According to DFT (LDA), the Ag-Al compound Ag4Al3 (P1, #1) has a density of states within about 0.4 eV of the Fermi level of 0.306 states/eV per atom. According to DFT-r2SCAN, S at the O position (S_O) (3-fold site) in calcium platinum gold oxide (CaPt2AuO6) (C2/m, #12) (1 in 18) has a density of states within about 0.4 eV of the Fermi level of 0.236 states/eV per atom. At the r2SCAN+SOC level, Ge substituting for Ga in Hf6RuGa2 (P-62m) (1 in 6) shows a density of states within about 0.4 eV of the Fermi level of 0.858 states/eV per atom. According to r2SCAN+rVV10, Pb substituting for Sb in Sc4SbS3 (P63/mmc) (1 in 6) has a density of states within about 0.4 eV of the Fermi level of 0.508 states/eV per atom. According to DFT-r2SCAN, WNb5C2N4 (P3m1, #156) has a density of states within about 0.4 eV of the Fermi level of 0.281 states/eV per atom. According to BEEF-vdW, PtCoO2 (R-3m) has a density of states within about 0.4 eV of the Fermi level of 0.267 states/eV per atom. At the N12 level, the Ta-Ni-Al compound TaNi3Al2 (P4/mmm, #123) shows a density of states within about 0.4 eV of the Fermi level of 0.636 states/eV per atom. At the DFT-PBEsol level, an atomically thin sheet of VHfS2TeSe shows a density of states within about 0.4 eV of the Fermi level of 0.560 states/eV per atom, a spin polarisation near the Fermi level of 55.03 %, a largest spin moment on one atom of 1.068 μB and an energy of mixing from HfVS2Te2 and HfVS2Se2 as such sheets of 0.944 meV/atom. At the DFT-PBEsol level, a neutral Nb vacancy in Nb2BGe (P63/mmc) (32-atom cell) shows a density of states within about 0.4 eV of the Fermi level of 0.441 states/eV per atom. At the r2SCAN+SOC level, a neutral Si interstitial in LaYAuSi3 (Fmmm) (24-atom cell) shows a density of states within about 0.4 eV of the Fermi level of 0.307 states/eV per atom. According to DFT-r2SCAN, Mo at the Nb position (Mo_Nb) in Nb-Rh-Cu compound NbRhCu4 (F-43m, #216) (1 in 4) has a density of states within about 0.4 eV of the Fermi level of 0.455 states/eV per atom. According to DFT-r2SCAN, a neutral missing C atom (v_C) (next to 3 Mo and 1 Si) in MoSiC2 (R3m, #160) (32-atom cell) has a density of states within about 0.4 eV of the Fermi level of 0.379 states/eV per atom.